Calculated properties

| Compound | Case | Theory | Remark | P–O distance (attacked atom to leaving atom) [Å] | P–Cl distance (attacked atom to the molecule's Cl) [Å] | d(Cl_molecule–H_transferred) [Å] | Interatomic distance between the departing O and the migrating H [Å] |
|---|---|---|---|---|---|---|---|
| B/P co-doped amorphous silica (3 B and 2 P per 14 Si, Si28B6P4O75 supercell) | reaction P-O + HCl → P-Cl + H-O of one molecule with one P-O bond, at one 1.56 Å bond picked for a low transition state, with the attacked P bonded to 4 O, and the leaving O to 1 P and 1 Si at an angle of 134° to the bond, with the molecule beside it, before it reacts | r2SCAN+rVV10 | the glass is a bond-switching model | 1.55 | 3.45 | 1.34 | 3.30 |